First-principles data

Crystal & Symmetry & System & Method & Result \\
\hline
HfMoC & P3m1 & - & WC & theoretical E_gap 0.00 eV \\
Zn5CdS6 & P3m1, trigonal & - & MACE-MPA-0+D3(BJ) (machine-learned potential) & volume per atom 20.4 A^3/atom \\
SnCdO3 & R32, rhombohedral & -0.8% isotropic strain within the (11-20) plane & GGA-PBEsol & elastic strain energy 1.156 meV atom⁻¹; average in-plane stress (tensile positive) -1.583 GPa \\
Zr3C2 & P63/mmc & - & r²SCAN & volume per atom 15.9 A^3/atom \\